Computed values

tetragonal TaIr₂Cu in I4/mmm, biaxial ε_∥ = +1.6%, (001) plane / r2SCAN / unit cell dimension a: 4.076 angstrom / lattice parameter c: 7.021 angstrom / density ρ: 17.91 g cm⁻³ / nearest-neighbor distance averaged over all atoms: 2.690 angstrom / distance from iridium to the closest atom in its first coordination shell: 2.690 angstrom / longest Ir–neighbour distance in the first coordination sphere: 2.882 angstrom
orthorhombic TaNb₂Cr₂Mo in Cmmm, biaxial ε_∥ = -1.2%, (010) plane / r2SCAN / unit cell dimension a: 3.132 angstrom / b-axis length: 4.619 angstrom / lattice parameter c: 12.65 angstrom / density ρ: 10.29 g cm⁻³ / nearest-neighbor distance averaged over all atoms: 2.592 angstrom / distance from tantalum to the closest atom in its first coordination shell: 2.574 angstrom
tetragonal Sc₃ZnAl₂ in P4/mmm / r2SCAN / unit cell dimension a: 3.313 angstrom / lattice parameter c: 10.37 angstrom / density ρ: 3.710 g cm⁻³ / nearest-neighbor distance averaged over all atoms: 2.899 angstrom / average distance from Al to its 14 nearest neighbors: 3.120 angstrom
tetragonal Zn₃SSe₂ in I4̄m2, biaxial ε_∥ = +0.8%, (001) plane / r2SCAN / unit cell dimension a: 3.972 angstrom / lattice parameter c: 16.55 angstrom / density ρ: 4.912 g cm⁻³ / nearest-neighbor distance averaged over all atoms: 2.405 angstrom / distance from sulfur to the closest atom in its first coordination shell: 2.364 angstrom / longest S–neighbour distance in the first coordination sphere: 2.364 angstrom
orthorhombic In₂Ga₂P₃Sb in Cmm2 / r2SCAN / unit cell dimension a: 8.207 angstrom / b-axis length: 8.273 angstrom / lattice parameter c: 5.884 angstrom / density ρ: 4.853 g cm⁻³ / nearest-neighbor distance averaged over all atoms: 2.475 angstrom
monoclinic SnTaNbO₆ in Cm / HSE06 / unit cell dimension a: 9.945 angstrom / b-axis length: 3.836 angstrom / lattice parameter c: 7.726 angstrom / density ρ: 5.987 g cm⁻³ / nearest-neighbor distance averaged over all atoms: 1.897 angstrom / β (conventional cell): 113.2 °
triclinic AgBi₃S₆ in P1̄, -0.8% strain applied along the [010] axis / r2SCAN / unit cell dimension a: 4.250 angstrom / b-axis length: 6.897 angstrom / lattice parameter c: 8.794 angstrom / density ρ: 6.210 g cm⁻³ / nearest-neighbor distance averaged over all atoms: 2.577 angstrom / distance from sulfur to the closest atom in its first coordination shell: 2.395 angstrom
rhombohedral Ga₇N₃Sb₄ in R3 / r2SCAN / unit cell dimension a: 10.04 angstrom / lattice parameter c: 9.410 angstrom / density ρ: 6.166 g cm⁻³ / nearest-neighbor distance averaged over all atoms: 2.220 angstrom
tetragonal Cr₃WSb₈ in P422 / r2SCAN / unit cell dimension a: 6.625 angstrom / lattice parameter c: 5.975 angstrom / density ρ: 8.320 g cm⁻³ / nearest-neighbor distance averaged over all atoms: 2.875 angstrom / distance from chromium to the closest atom in its first coordination shell: 2.897 angstrom / longest Cr–neighbour distance in the first coordination sphere: 2.988 angstrom
Al5P2As2Sb in R3m / r2SCAN / unit cell dimension a: 4.024 angstrom / lattice parameter c: 49.46 angstrom / density ρ: 3.365 g cm⁻³ / nearest-neighbor distance averaged over all atoms: 2.431 angstrom
rhombohedral ScInAl₂N₄ in R3̄m, biaxial ε_∥ = -3.6%, (0001) plane / r2SCAN / unit cell dimension a: 2.947 angstrom / lattice parameter c: 30.46 angstrom / density ρ: 5.865 g cm⁻³ / nearest-neighbor distance averaged over all atoms: 2.081 angstrom / distance from indium to the closest atom in its first coordination shell: 2.253 angstrom / longest In–neighbour distance in the first coordination sphere: 2.253 angstrom
tetragonal Y₂IrSi₂ in P4/mbm / r2SCAN / unit cell dimension a: 6.497 angstrom / lattice parameter c: 4.477 angstrom / density ρ: 7.490 g cm⁻³ / nearest-neighbor distance averaged over all atoms: 2.626 angstrom
cubic HfPdCuIn in F4̄3m / r2SCAN / unit cell dimension a: 6.454 angstrom / density ρ: 11.45 g cm⁻³ / nearest-neighbor distance averaged over all atoms: 2.795 angstrom
SrMnCoP2 in I-4m2 / PBEsol / unit cell dimension a: 3.780 angstrom / lattice parameter c: 11.19 angstrom / density ρ: 5.471 g cm⁻³ / nearest-neighbor distance averaged over all atoms: 2.384 angstrom
beta-tin telluride / PBEsol / unit cell dimension a: 6.267 angstrom / density ρ: 6.646 g cm⁻³ / nearest-neighbor distance averaged over all atoms: 3.134 angstrom / average distance from Sn to its 6 nearest neighbors: 3.134 angstrom; vs observed: a = 6.328 Å, density 6.45 g/cm³ (298 K)
Zn6S2TeSe3 in P1, -0.75% uniaxial strain along [001] / r2SCAN / unit cell dimension a: 6.923 angstrom / b-axis length: 6.920 angstrom / lattice parameter c: 6.865 angstrom / density ρ: 5.064 g cm⁻³ / nearest-neighbor distance averaged over all atoms: 2.390 angstrom / distance from tellurium to the closest atom in its first coordination shell: 2.592 angstrom